Calculated properties

PBEsol ΔSCF on r2SCAN+rVV10 geometries run on clean (110) surface of molybdenum, surface Mo atom (bonded to 10 Mo, and to O of the adsorbate; 0.1 Å above the adsorbate-free surface's top heavy atom) beside reacted WOCl4 (split into Cl3OW (on Mo) and Cl (on Mo)), areal coverage of 0.89 per square nanometer (remark: its lab check passed, but had no case like this; other products may be lower) finished: Mo 3d5/2 binding energy (referenced to the Fermi level, calibrated to one measured line) = 227.92 eV, molybdenum 3d5/2 core-electron binding energy shift (ΔCEBE) from the same level in the substrate = 0.02 eV